Computed values

GGA-PBE predicts that ordered Sc0.5In0.5N [Pm] (remark: doubtful: it includes the strain energy of another functional's geometry) has a ΔE vs. P2/m order of -10.67 meV per atom.